With r2SCAN ΔSCF on r2SCAN+rVV10 geometries, we obtain for an N atom (bonded to 3 C; one of 2 alike) of intact adsorbed 1,3-dimethylimidazol-2-ylidene on bare Co(0001) surface (coverage 1.19 per nm²) (remark: not checked against measurements) an initial-state part of the N 1s shift (relative to N bonded to 3 C in gaseous IMe, after adding the adsorbate-free surface's work function) of 2.23 eV.
Calculations on an N atom (in C4H10N; bonded to 2 C, and to Ti of the surface) of the adsorbed product of the step SiH2(NEt2)2 → SiH2(NEt2)* + NEt2* on bare TiN(100) surface (coverage 0.86 per nm²) with r2SCAN ΔSCF on r2SCAN+rVV10 geometries (remark: its lab check passed, but had no case like this; the program warned about the relaxation's electronic state; the product may have lower forms) yield a N 1s core-level shift excluding final-state screening, relative to the same line of the substrate of -0.32 eV.
Calculations on an N atom (bonded to 1 Si at 1.77 Å and 3 Ga at 1.93 to 2.00 Å; bonded to the added Si; 1.6 Å into the GaN from the interface at the Ga face (0001) of GaN) at a Ga dangling bond (backed by three N) with Si in place of the Ga (charge +1; spin moment 1 μB; 0.9 Å into the GaN from the interface at the Ga face (0001) of GaN) in a stack of slab of GaN with SiO<sub>2</sub>-covered polar faces with PBEsol ΔSCF on HSE06 geometries (remark: atoms' shifts narrowly missed their lab check; one small model of the interface) yield an initial-state term of ΔE<sub>B</sub>(N 1s) relative to the same atom in the defect-free model of 1.06 eV and a ΔE<sub>B</sub>^final(N 1s), screening term only, vs. the same atom without the defect of 0.00 eV.
Calculations on an N atom (bonded to 2 Si at 1.67 to 1.73 Å and 1 Al at 1.85 Å; bonded to the added Al; 2.9 Å into the amorphous Si3N4 from the interface) at a Si dangling bond (backed by three N) with Al in place of the Si (charge -3; spin moment 1 μB; 2.1 Å into the amorphous Si3N4 from the interface) in a stack of SiO2 on Si3N4 with PBEsol ΔSCF on HSE06 geometries (remark: atoms' shifts narrowly missed their lab check; one small model of the interface) yield a N 1s ΔBE (initial-state part, ref. mean BE inside a-Si<sub>3</sub>N<sub>4</sub> without the defect) of -2.67 eV and a final-state relaxation component of the nitrogen 1s photoemission shift from the average line inside the amorphous Si<sub>3</sub>N<sub>4</sub> before the defect is introduced of 0.01 eV.
With r2SCAN ΔSCF on r2SCAN+rVV10 geometries, we obtain for an N atom (in C10H31N5Ta, which has no bond to the surface; bonded to 2 C and Ta; N-C 1.45 Å, N-Ta 1.99 Å; one of 3 alike) of reacted Ta(NMe2)5 (turned into C10H31N5Ta (with H from the slab, with no bond to the surface)) on Ru(0001) surface with a monolayer of hydrogen adsorbed at fcc hollow sites (coverage 0.99 per nm²) (remark: not checked against measurements; other products may be lower) an initial-state part of the N 1s shift (relative to N bonded to 2 C and Ta in gaseous Ta(NMe2)5, a mean over 5 such atoms, after adding the adsorbate-free surface's work function) of 3.27 eV.